formula	space group	system	measured	method	remark	result
VWC	Pmn2₁, orthorhombic	-	-	PET-OMAD-S (machine-learned potential)	without LO-TO splitting	highest zone-center phonon frequency 720 cm-1
wurtzite AlAs	-	Se substituting for As, sublattice concentration 1/18	undoped AlAs (F-43m): band gap = 2.16 eV (approximate)	DFT-PBE	-	calculated widest gap near the Fermi level 1.461 eV; calculated gap between filled and empty levels 0.000 eV